Simulation summary

According to r2SCAN+rVV10, tetragonal Ca$_{7}$Sb$_{3}$O$_{2}$ [I4/mmm] has a ΔE$_{f}$ of -1.87 eV per atom.
According to r²SCAN, L10 IrMn [P4/mmm] has a ΔE$_{f}$ of -0.47 eV per atom.
According to HSE06, LaYO3 [Ibca] has a ΔE$_{f}$ of -3.59 eV per atom.
According to r2SCAN+rVV10, monoclinic Nb$_{5}$Se$_{2}$S$_{2}$ [C2/m] has a ΔE$_{f}$ of -0.94 eV per atom.
At the r²SCAN level, tetragonal GaCd$_{2}$CuSe$_{4}$ [I$\bar{4}$2m] shows a ΔE$_{f}$ of -0.65 eV per atom.
According to r²SCAN, tetragonal GaBe$_{2}$CuTe$_{4}$ [I$\bar{4}$2m] has a ΔE$_{f}$ of -0.39 eV per atom.
According to r²SCAN, Sc16Ge15RuO56 [R-3m] has a ΔE$_{f}$ of -2.74 eV per atom.
At the r²SCAN level, La2FeGaO6 [P21/c] shows a ΔE$_{f}$ of -2.87 eV per atom.
At the r2SCAN+rVV10 level, orthorhombic ordered SiTe$_{0.25}$S$_{0.75}$ [Pmn2$_{1}$] shows a ΔE$_{f}$ of 0.14 eV per atom.
At the PBEsol level, SrMg6In4 [P-6m2] shows a ΔE$_{f}$ of -0.19 eV per atom.
At the r2SCAN+U level, orthorhombic NiLi$_{2}$O$_{2}$ shows a ΔE$_{f}$ of -1.66 eV per atom.
According to r²SCAN, monoclinic AlGe [P2$_{1}$/c] has a ΔE$_{f}$ of 0.04 eV per atom.